| compound | case | theory | remark | relative weight of the specified vibration in the band [%] |
|---|---|---|---|---|
| β-Si₃N₄(0001) surface terminated with 6.0 NH₂ and 6.0 NH per nm² | band of the antisymmetric deformation of CH3 bonded to N (mixed with the antisymmetric deformation of CH3 bonded to C; scissor of CH2 bonded to C and N; 6 modes per cell) at the reacting site after the step N-H* + Hf(NEtMe)4 → N-Hf(NEtMe)3* + HNEtMe, 1.5 nm² surface cell | r2SCAN+rVV10 | the product may have lower forms | 58 |
| a-SiO₂ (4.1 OH/nm²) | band of the bend of OH bonded to Si (the highest in wavenumber of 3 such; one mode per cell) at the reacting site after the step O-H* + Hf(NEtMe)4 → O-Hf(NEtMe)3* + HNEtMe, 1.5 nm² surface cell | r2SCAN+rVV10 | one small patch, and a learned potential made the glass; the product may have lower forms | 75 |
| OH-terminated α-Al₂O₃(0001) with 15.3 bridging OH nm⁻² | band of the bend of OH bonded to two Al and Hf (mixed with the bend of OH bonded to two Al; the 2nd highest in wavenumber of 3 such; 2 modes per cell) at the reacting site after the step O-H* + Hf(OMe)4 → O-Hf(OMe)3* + MeOH, 1.4 nm² surface cell | r2SCAN+rVV10 | the product may have lower forms | 52 |
| H-terminated Ge(100)-(2×1) (one H per dimer atom) | band of the rock of CH3 bonded to C (mixed with the skeletal bend at N bonded to two C and Hf; skeletal bend at Hf bonded to Ge and three N; the 4th highest in wavenumber of 4 such; 2 modes per cell) at the reacting site after the step Ge-H* + Hf(NEtMe)4 → Ge-Hf(NEtMe)3* + HNEtMe, 1.3 nm² surface cell | r2SCAN+rVV10 | the product may have lower forms | 39 |